DFT results

Pb2SiSe4 [P21/c], +1% uniaxial strain along [001]; MACE-MPA-0 (machine-learned potential); strain energy 0.160 meV per atom; longitudinal stress in uniaxial tension (+) or compression (−) 0.159 GPa
GaS, sheet, using the GaSe cell parameters; GGA-PBEsol; E_vac − E_CBM 4.49 eV
chalcopyrite ZnGeAs₂; PBE+D3(BJ) (remark: doubtful: the gap is so narrow that the bands may be inverted); average electron effective mass 0.02 m_0
FeCo2Ni [Pmm2]; PET-OMat-S (machine-learned potential); formation energy from the elements -0.01 eV per atom
Ca3CdO4 [Cmmm], -1% uniaxial strain along [100]; HSE06@PBE; computed Eg (direct) 4.548 eV
Si [C2/m]; r²SCAN; bulk modulus B0 88 GPa; vs experiment: Si (Fd-3m): bulk modulus 99 GPa (experimental reference value)
Ni₂PtPd [Pmmm]; EAM (force field); average volume per atom 12.8 Å3/atom
Ag₃AuCu₂Sn₂ [Amm2], at 5 GPa; GGA-PBE; D(E) averaged from about 0.2 eV below to about 0.2 eV above EF 0.268 states/eV per atom
TiTaWSi₆ [P2], under uniaxial strain of -3% in the [001] direction; PET-OMat-S (machine-learned potential); average volume per atom 13.8 Å3/atom
4H-ZnS, biaxially strained by -2.25% in the (0001) plane, cell otherwise fixed; PBE+D3(BJ); computed band-gap energy 2.58 eV; vs experiment: unstrained ZnS (4H, P63mc): band gap 3.85 eV
high quartz (SiO₂); GGA-PBEsol; formation energy from the elements -2.88 eV per atom; vs experiment: SiO2 (alpha quartz, P3121): formation enthalpy -910.94 kJ/mol
ordered Hf₀.₅Ti₀.₅O₂ [P4̄m2]; B3LYP; computed band-gap energy 4.06 eV; vs experiment: Hf0.5Ti0.5O2 (orthorhombic, Pbcn): optical gap 3.42 eV (nanostructure, nanocrystalline sputtered film, allowed indirect transition, optical transmission)
ordered HgS₀.₅Se₀.₅ [P3m1]; LDA; lowest optical-branch frequency at the BZ center (negative for an imaginary mode) 14.34 cm^-1
W₂MoSi₆ [C222], (001)-plane biaxial strain: -2%; PET-OMat-S (machine-learned potential); strain energy 12.77 meV per atom; mean biaxial stress (tension positive) -7.945 GPa
MoAlN₂ [P3m1]; PET-OMAD-S (machine-learned potential); formation energy from the elements -0.79 eV per atom
elpasolite Cs₂NaYCl₆, using the Cs₂NaLaCl₆ cell parameters; r²SCAN (remark: doubtful); orientationally averaged effective hole mass (harmonic average) 2.029 m_0